First-principles data

| Formula | Case | Functional | Remark | Result |
|---|---|---|---|---|
| amorphous In-Ga-Zn oxide (In:Ga:Zn = 2:1:2) | In atom (bonded to 6 O; 3.58 Å from the defect) at interstitial H (charge -1; as a hydroxyl; nearest metals In at 2.6 Å, In at 2.6 Å, Zn at 2.8 Å, In at 2.9 Å and Zn at 3.1 Å) | r²SCAN | such values missed their lab check, which had only other elements; a learned potential made the glass; it may ionize in a larger cell; metals trap two of the electrons, and in HSE06 such forms are almost never as stable as charge +1 | quadrupole coupling C_Q of ¹¹⁵In 131 MHz; field-gradient asymmetry η 0.12 |
| am-In2O3 | In atom (bonded to 7 O; to 6 O without the defect; 2.66 Å from the defect) at interstitial H (charge +1; as a hydroxyl; nearest metals In at 2.4 Å, In at 2.7 Å, In at 2.7 Å, In at 2.8 Å and In at 2.8 Å) | LAK on r2SCAN geometries | such values missed their lab check, which had only other elements; a learned potential made the glass | quadrupole coupling C_Q of ¹¹⁵In 232 MHz |
| amorphous In-Zn-O with In:Zn = 2:1 | In atom (bonded to 5 O; to 6 O without the defect; 2.15 Å from the defect) at an O vacancy (charge +2; the missing O was bonded to 2 In and 1 Zn; nearest metals Zn at 1.5 Å, In at 2.1 Å, Zn at 2.7 Å, In at 2.9 Å and Zn at 3.1 Å) | HSE06 on r2SCAN geometries | such values missed their lab check, which had only other elements; a learned potential made the glass | quadrupole coupling C_Q of ¹¹⁵In -258 MHz |
| amorphous In-Ga-O with In:Ga = 2:1 | In atom (bonded to 5 O; to 6 O without the defect; 2.31 Å from the defect) at an O vacancy (charge 0; the missing O was bonded to 4 In; nearest metals In at 1.7 Å, In at 1.9 Å, In at 2.3 Å, In at 2.4 Å and Ga at 3.5 Å) | LAK on r2SCAN geometries | such values missed their lab check, which had only other elements; a learned potential made the glass; it may ionize in a larger cell | quadrupole coupling C_Q of ¹¹⁵In 180 MHz |
| amorphous multicomponent oxide with In, Ga and Zn cations in a mole ratio of 2:1:3 | In atom (bonded to 5 O; 3.50 Å from the defect) at an O vacancy holding one H (charge -1; as H on metal; the missing O was bonded to 2 In and 2 Zn; nearest metals Zn at 1.7 Å, In at 1.8 Å, Zn at 2.0 Å, In at 2.4 Å and In at 3.5 Å) | HSE06 on r2SCAN geometries | such values missed their lab check, which had only other elements; a learned potential made the glass; it may ionize in a larger cell; metals trap two of the electrons, and in HSE06 such forms are almost never as stable as charge +1 | quadrupole coupling C_Q of ¹¹⁵In -316 MHz |
| amorphous multicomponent oxide with In, Ga and Zn cations in a mole ratio of 1:4:1 | In atom (neighbours O at 2.03, 2.15, 2.16, 2.18, 2.32 and 2.34 Å; nearest metal Ga at 2.97 Å; 2.87 Å from the defect) at interstitial H (charge +1; as a hydroxyl; nearest metals Ga at 2.2 Å, Zn at 2.4 Å, Ga at 2.7 Å, In at 2.8 Å and In at 2.9 Å) | HSE06 on r2SCAN geometries | such values missed their lab check, which had only other elements; a learned potential made the glass | quadrupole coupling C_Q of ¹¹⁵In -236 MHz; field-gradient asymmetry η 0.29 |
| amorphous multicomponent oxide with In, Ga and Zn cations in a mole ratio of 10:1:1 | In atom (bonded to 6 O; 3.99 Å from the defect) at interstitial H (charge -1; as H on metal; nearest metals In at 1.9 Å, In at 2.2 Å, Ga at 2.9 Å, Zn at 2.9 Å and In at 3.1 Å) | LAK on r2SCAN geometries | such values missed their lab check, which had only other elements; a learned potential made the glass; usually not the lowest form at this charge | quadrupole coupling C_Q of ¹¹⁵In -153 MHz |
| amorphous In-Ga-Zn oxide (In:Ga:Zn = 5:1:3) | In atom (bonded to 5 O and 1 H; to 6 O without the defect; 1.89 Å from the defect) at an O vacancy with one H 2.5 Å away (charge -1; as H on metal; the missing O was bonded to 2 In, 1 Ga and 1 Zn; the metals nearest to the vacant site are In at 1.8 Å, In at 1.9 Å, In at 2.7 Å, In at 3.3 Å and Ga at 3.6 Å) | LAK on r2SCAN geometries | such values missed their lab check, which had only other elements; a learned potential made the glass; it may ionize in a larger cell; metals trap two of the electrons, and in HSE06 such forms are almost never as stable as charge +1 | quadrupole coupling C_Q of ¹¹⁵In 184 MHz |
| amorphous multicomponent oxide with In, Ga and Zn cations in a mole ratio of 2:3:1 | In atom (bonded to 6 O; 2.62 Å from the defect) at interstitial H (charge +1; as a hydroxyl; nearest metals Ga at 2.3 Å, Ga at 2.6 Å, In at 2.6 Å, In at 3.0 Å and Ga at 3.0 Å) | LAK on r2SCAN geometries | such values missed their lab check, which had only other elements; a learned potential made the glass | quadrupole coupling C_Q of ¹¹⁵In -331 MHz |
| amorphous In-Ga-O with In:Ga = 1:5 | In atom (bonded to 5 O; 3.01 Å from the defect) at interstitial H (charge -1; as a hydroxyl; nearest metals Ga at 2.6 Å, Ga at 2.6 Å, Ga at 2.7 Å, Ga at 2.8 Å and Ga at 3.0 Å) | HSE06 on r2SCAN geometries | such values missed their lab check, which had only other elements; a learned potential made the glass; metals trap two of the electrons, and in HSE06 such forms are almost never as stable as charge +1; includes a lasting rearrangement of the glass | quadrupole coupling C_Q of ¹¹⁵In -108 MHz |
| amorphous In-Ga-Zn oxide (In:Ga:Zn = 2:1:1) | In atom (bonded to 5 O; to 6 O without the defect; 3.56 Å from the defect) at an O vacancy holding two H (charge 0; as two H on metals; the missing O was bonded to 3 In; nearest metals In at 1.9 Å, In at 2.1 Å, In at 2.3 Å, In at 3.1 Å and Ga at 3.4 Å) | HSE06 on r2SCAN geometries | such values missed their lab check, which had only other elements; a learned potential made the glass; the sign means little, as η is near 1 | quadrupole coupling C_Q of ¹¹⁵In 149 MHz |
| amorphous multicomponent oxide with In, Ga and Zn cations in a mole ratio of 3:2:1 | In atom (bonded to 6 O at 2.11 to 2.39 Å), quenched structure 4, no defects | r2SCAN with semicore states | such values missed their lab check, which had only other elements; a learned potential made the glass | quadrupole coupling C_Q of ¹¹⁵In 275 MHz |
| amorphous multicomponent oxide with In, Ga and Zn cations in a mole ratio of 1:2:1 | In atom (bonded to 6 O; 3.64 Å from the defect) at interstitial H (charge -1; as a hydroxyl; nearest metals Ga at 2.5 Å, Ga at 2.5 Å, Ga at 2.8 Å, In at 2.8 Å and In at 3.0 Å) | r²SCAN | such values missed their lab check, which had only other elements; a learned potential made the glass; it may ionize in a larger cell; metals trap two of the electrons, and in HSE06 such forms are almost never as stable as charge +1; includes a lasting rearrangement of the glass | quadrupole coupling C_Q of ¹¹⁵In 158 MHz; field-gradient asymmetry η 0.88 |
| amorphous multicomponent oxide with In, Ga and Zn cations in a mole ratio of 3:1:2 | In atom (neighbours O at 2.11, 2.13, 2.16, 2.22, 2.33 and 2.39 Å; nearest metal Ga at 2.90 Å; 3.64 Å from the defect) at an O vacancy (charge +2; the missing O was bonded to 1 In, 2 Ga and 1 Zn; nearest metals Zn at 2.2 Å, Ga at 2.3 Å, Ga at 2.4 Å, In at 2.5 Å and Zn at 3.4 Å) | LAK on r2SCAN geometries | such values missed their lab check, which had only other elements; a learned potential made the glass; the sign means little, as η is near 1 | quadrupole coupling C_Q of ¹¹⁵In -188 MHz; field-gradient asymmetry η 0.96 |
| amorphous In-Ga-O with In:Ga = 1:1 | In atom (bonded to 5 O; 3.51 Å from the defect) at an O vacancy (charge +2; the missing O was bonded to 1 In and 3 Ga; nearest metals Ga at 2.2 Å, Ga at 2.3 Å, Ga at 2.3 Å, In at 2.7 Å and Ga at 3.0 Å) | HSE06 on r2SCAN geometries | such values missed their lab check, which had only other elements; a learned potential made the glass | quadrupole coupling C_Q of ¹¹⁵In 279 MHz |
| amorphous In-Zn-O with In:Zn = 1:2 | In atom (bonded to 5 O; 2.88 Å from the defect) at interstitial H (charge -1; as a hydroxyl; nearest metals Zn at 2.5 Å, Zn at 2.5 Å, In at 2.7 Å, In at 2.9 Å and Zn at 3.0 Å) | r²SCAN | such values missed their lab check, which had only other elements; a learned potential made the glass; it may ionize in a larger cell; metals trap two of the electrons, and in HSE06 such forms are almost never as stable as charge +1; includes a lasting rearrangement of the glass | quadrupole coupling C_Q of ¹¹⁵In 111 MHz; field-gradient asymmetry η 0.63 |
| amorphous In-Zn-O with In:Zn = 1:1 | In atom (bonded to 4 O at 2.06 to 2.09 Å), quenched structure 5, no defects | LAK on r2SCAN geometries | such values missed their lab check, which had only other elements; a learned potential made the glass | quadrupole coupling C_Q of ¹¹⁵In -204 MHz |
| amorphous multicomponent oxide with In, Ga and Zn cations in a mole ratio of 3:1:1 | In atom (bonded to 6 O; 3.39 Å from the defect) at interstitial H (charge -1; as H on metal; nearest metals Zn at 1.7 Å, In at 1.8 Å, Zn at 2.8 Å, Ga at 3.1 Å and In at 3.2 Å) | LAK on r2SCAN geometries | such values missed their lab check, which had only other elements; a learned potential made the glass; usually not the lowest form at this charge | quadrupole coupling C_Q of ¹¹⁵In -164 MHz |
| amorphous In-Ga-O with In:Ga = 3:1 | In atom (bonded to 5 O and 1 H; to 6 O without the defect; 2.36 Å from the defect) (the higher in coupling of 2 such) at an O vacancy holding two H (charge +2; as one H on metal and a hydroxyl; the missing O was bonded to 2 In and 2 Ga; nearest metals Ga at 1.8 Å, In at 2.4 Å, Ga at 2.4 Å, In at 2.4 Å and Ga at 3.4 Å) | LAK on r2SCAN geometries | such values missed their lab check, which had only other elements; a learned potential made the glass | quadrupole coupling C_Q of ¹¹⁵In -241 MHz |
| amorphous In-Zn-O with In:Zn = 5:1 | In atom (bonded to 6 O; 2.55 Å from the defect) at interstitial H (charge +1; as a hydroxyl; nearest metals In at 2.4 Å, In at 2.6 Å, Zn at 2.8 Å, In at 2.8 Å and In at 2.8 Å) | LAK on r2SCAN geometries | such values missed their lab check, which had only other elements; a learned potential made the glass; the sign means little, as η is near 1 | quadrupole coupling C_Q of ¹¹⁵In -300 MHz |
| amorphous multicomponent oxide with In, Ga and Zn cations in a mole ratio of 1:3:2 | In atom (with a share of the trapped electrons; neighbours O at 2.13, 2.17 and 2.17 Å; nearest metal In at 2.90 Å; 3.88 Å from the defect) at interstitial H (charge -1; as a hydroxyl; nearest metals Zn at 2.6 Å, Zn at 2.7 Å, Ga at 2.7 Å, In at 2.8 Å and Ga at 2.9 Å) | r²SCAN | such values missed their lab check, which had only other elements; a learned potential made the glass; metals trap two of the electrons, and in HSE06 such forms are almost never as stable as charge +1 | quadrupole coupling C_Q of ¹¹⁵In -290 MHz; field-gradient asymmetry η 0.41 |
| amorphous multicomponent oxide with In, Ga and Zn cations in a mole ratio of 4:1:1 | In atom (bonded to 6 O; 3.90 Å from the defect) at an O vacancy (charge 0; the missing O was bonded to 2 In and 1 Ga; nearest metals In at 1.3 Å, In at 1.9 Å, Ga at 2.6 Å, Zn at 3.1 Å and In at 3.9 Å) | LAK on r2SCAN geometries | such values missed their lab check, which had only other elements; a learned potential made the glass | quadrupole coupling C_Q of ¹¹⁵In 198 MHz |
| low-density a-InGaZnO4 (ρ = 4.75 g/cm³) | In atom (bonded to 4 O; 3.55 Å from the defect) at an O vacancy (charge +2; the missing O was bonded to 1 In, 1 Ga and 2 Zn; nearest metals Zn at 1.9 Å, Ga at 2.2 Å, In at 2.6 Å, Zn at 2.7 Å and Zn at 3.0 Å) | LAK on r2SCAN geometries | such values missed their lab check, which had only other elements; a learned potential made the glass; includes a lasting rearrangement of the glass | quadrupole coupling C_Q of ¹¹⁵In -357 MHz |